First-principles data

BeZnSe2 (space group #122) / DFT-r2SCAN / Γ-point frequency of the computational cell's topmost phonon branch 512.3 cm⁻¹
NaLa2TaS3O3 (space group #7) / DFT-PBEsol / Γ-point frequency of the computational cell's topmost phonon branch 638.7 cm⁻¹
Fe3Ni2 (space group #139) / PET-OMat-S (machine-learned potential) / Γ-point frequency of the computational cell's topmost phonon branch 297.5 cm⁻¹
Na4Br3Cl (space group Pm-3m) / DFT-PBEsol / Γ-point frequency of the computational cell's topmost phonon branch 164.8 cm⁻¹ / mixing energy relative to NaBr and NaCl in the Fm-3m structure 8.267 meV atom⁻¹
L12 HfIr3 / DFT-PBEsol / Γ-point frequency of the computational cell's topmost phonon branch 195.0 cm⁻¹ / VRH Poisson's ratio 0.271 / longitudinal acoustic velocity (polycrystalline average) 5.073 km/s / isotropic aggregate V_S 2.844 km/s / Debye temperature from elastic constants 381.5 K
Rb2KWS4 (space group #121) / PET-MAD-S 1.6 (machine-learned potential) / Γ-point frequency of the computational cell's topmost phonon branch 421.1 cm⁻¹
Y2ScCu3O6 (space group #12) / DFT-HSE06 / Γ-point frequency of the computational cell's topmost phonon branch 683.8 cm⁻¹ / mixing energy relative to ScCuO2 and YCuO2 in the R-3m structure 11.87 meV atom⁻¹
Hg2AuCu (space group P4/mmm) / MACE-MPA-0 (machine-learned potential) / Γ-point frequency of the computational cell's topmost phonon branch 136.4 cm⁻¹
Cs2KRbAu2P2 (space group #6) / DFT-r2SCAN / Γ-point frequency of the computational cell's topmost phonon branch 302.8 cm⁻¹ / mixing energy relative to CsRbAuP and CsKAuP in the P21/m structure 1.332 meV atom⁻¹
rock salt cadmium sulfide (space group #225) / MACE-MPA-0 (machine-learned potential) / Γ-point frequency of the computational cell's topmost phonon branch 245.7 cm⁻¹
Bi2AsSe2 (space group #12) / DFT-r2SCAN / Γ-point frequency of the computational cell's topmost phonon branch 248.8 cm⁻¹
AgAuAl2S4 (space group #82) / DFT (LDA) / Γ-point frequency of the computational cell's topmost phonon branch 448.7 cm⁻¹ / direction-averaged hole mass m_h (harmonic mean) 0.601 mₑ
GdAlTe2 (space group #1) / DFT-r2SCAN / Γ-point frequency of the computational cell's topmost phonon branch 294.9 cm⁻¹ / maximum spin magnetic moment on a single atom 7.090 Bohr magnetons
MgInI2Cl (space group #123) / MACE-MPA-0 (machine-learned potential) / Γ-point frequency of the computational cell's topmost phonon branch 341.5 cm⁻¹
In2GaPSb2 (space group Cm) / PET-OMat-S (machine-learned potential) / Γ-point frequency of the computational cell's topmost phonon branch 314.8 cm⁻¹
Sr2SF2 (space group I4/mmm) / r2SCAN+D4 / Γ-point frequency of the computational cell's topmost phonon branch 338.7 cm⁻¹